AlPO4 (Cmcm) by HSE06+BSE → binding energy of the lowest Q = 0 exciton 0.762 eV, energy of the lowest optically active exciton 6.651 eV, refractive index n at 589 nm with electron-hole interaction 1.690 [experiment: AlPO4 (cristobalite type): refractive index = 1.465 (at 589 nm)]